Computed values

WSe2 (P-6m2), at 0.5 GPa
functional: MS-PBEl
calculated E$_g$: 1.2 eV
measured: WSe2 (2H) at ambient pressure: band gap = 1.2 eV (indirect, bulk)